Calculated properties

Sr2SbSnP [P2_1/m, no. 11]
functional: r2SCAN+SOC
CBM effective mass: 0.20 mₑ